With scalar-relativistic r²SCAN, we obtain for an isolated pair of neutral Se and Sb atoms (lowest electronic state found, positive if the Sb end is positive) a dipole moment at a separation of 0.7 Å of -1.98 D, a dipole moment at a separation of 0.8 Å of -2.02 D, a dipole moment at a separation of 0.9 Å of -1.39 D, a dipole moment at a separation of 1 Å of -1.08 D, a dipole moment at a separation of 1.1 Å of -0.97 D and a dipole moment at a separation of 1.2 Å of -0.94 D.
With PBE0-D3(BJ), we obtain for gaseous NbCl5(NHMe2) a permanent electric dipole moment of 4.52 D, an E(HOMO) of -8.46 eV, a computed HOMO/LUMO gap, ΔEH-L of 4.64 eV, a vibrational zero-point energy of 271.7 kJ/mol, an entropy at 298 K and standard pressure of 493 J/(mol K) and a harmonic ν̃ of the most intense IR band of 383 cm^-1.